When R-3m TlBiS2(0001) on P-3m1 ZrS2(0001) is calculated with r2SCAN+rVV10 with HSE06 band edges, the valence band offset of TlBiS2 with respect to ZrS2 is 1.65 eV and the conduction band offset of TlBiS2 with respect to ZrS2 is 0.375 eV. When F-43m InAs(110) on Fd-3m C(110), fit 2 is calculated with r2SCAN+rVV10, the minimum atom–atom distance between film and substrate is 2.00 Å. We ran r2SCAN+rVV10 with HSE06 band edges on a bilayer with MoTeSe on top of Mo0.25W0.75S2 (remark: this method failed a lab check: barrier for holes) and found that its valence band offset of Mo0.25W0.75S2 with respect to MoTeSe is -0.206 eV. When F-43m ZnTe(110) on Pbam Pb3O4(100) is calculated with r2SCAN+rVV10, the ideal work of separation is 0.291 J/m^2, the minimum atom–atom distance between film and substrate is 2.02 Å and the interfacial dipole shift is 0.428 eV. We ran r2SCAN+rVV10 with HSE06 band edges on P2/c GdTaO4(001) on P63mc AlN(11-20) (remark: 4f levels left out) and found that its valence band offset of GdTaO4 with respect to AlN is -0.771 eV and its conduction band offset of GdTaO4 with respect to AlN is -0.813 eV. We ran r2SCAN+rVV10 on Au (110)/SrV2O6 (001) (remark: this method failed a lab check: work of separation) and found that its ideal work of separation is 0.667 J/m^2. When Bi4Ta2O11 in P-1, #2 is calculated with r2SCAN, the density is 9.22 g/cm3, the formation energy with respect to competing phases is -2 meV atom⁻¹ and the E_coh is 5.41 eV atom⁻¹. Experiment gives Bi4Ta2O11 (phase not stated) a density of 9.306 g/cm³ (from XRD lattice parameters). When PtTi on amorphous SiO2 is calculated with r2SCAN with HSE06 band edges (remark: a learned potential made the glass; doubtful), the barrier height ΦBp is 5.22 eV. We ran r2SCAN+rVV10 on WSi2 (110)/Ti (0001) and found that its ideal work of separation is 4.89 J/m^2, its minimum atom–atom distance between film and substrate is 2.44 Å and its work function of WSi2 minus that of Ti is -0.385 eV. We ran r2SCAN+rVV10 on trigonal GeO2 (10-10)/HfSe3 (001) and found that its minimum atom–atom distance between film and substrate is 2.38 Å. When body-centered cubic W (110)/CoAsS (010) is calculated with r2SCAN+rVV10, the minimum atom–atom distance between film and substrate is 2.35 Å and the interfacial dipole shift is 0.124 eV. We ran HSE06 with spin–orbit coupling on Si0.96875Ge0.03125/Si0.375Ge0.625 on Si0.75Ge0.25(001) and found that its conduction band offset of Si0.375Ge0.625 with respect to Si0.96875Ge0.03125 is 0.363 eV, its valence band offset of Si0.96875Ge0.03125 with respect to Si0.375Ge0.625 is -0.519 eV, its calculated bandgap of Si0.96875Ge0.03125 is 0.970 eV and its calculated bandgap of Si0.375Ge0.625 is 0.814 eV.